Calculated properties

| Formula | Space group | Method | Result |
|---|---|---|---|
| CaMn2C2 | I4/mmm | DFT (r2SCAN) | electrons per atom (filled shells, Mn 3d) 5.8; band centre from the Fermi level (filled shells, Mn 3d) -3.06 eV; electrons per atom (filled shells, C 2p) 3.6; band centre from the Fermi level (filled shells, C 2p) -4.21 eV |
| Ag4Se2Te3 | #12 | r2SCAN+rVV10 | electrons per atom (filled shells, Ag 4d) 9.8; band centre from the Fermi level (filled shells, Ag 4d) -4.43 eV; electrons per atom (filled shells, Te 5s) 1.9; band centre from the Fermi level (filled shells, Te 5s) -11.31 eV; electrons per atom (filled shells, Te 5p) 4.3; band centre from the Fermi level (filled shells, Te 5p) -3.00 eV |
| lanthanum silver titanium oxide (LaAg3Ti4O12) | #204 | DFT (r2SCAN) | electrons per atom (filled shells, Ti 3d) 1.9; band centre from the Fermi level (filled shells, Ti 3d) -4.47 eV; electrons per atom (filled shells, O 2p) 4.9; band centre from the Fermi level (filled shells, O 2p) -3.68 eV |
| lanthanum gold arsenide (La6AuAs5) | #12 | r2SCAN+rVV10 | electrons per atom (filled shells, La 5d) 2.0; electrons per atom (filled shells, La 4f) 0.1; band centre from the Fermi level (filled shells, La 4f) -2.07 eV; electrons per atom (filled shells, Au 5d) 9.6; band centre from the Fermi level (filled shells, Au 5d) -5.05 eV; electrons per atom (filled shells, As 4s) 1.5 |